Calculated properties

Q: What does r2SCAN give for NpAgSb2 (P4/nmm)?
A: The density of states at the Fermi level is 0.17 per eV per atom.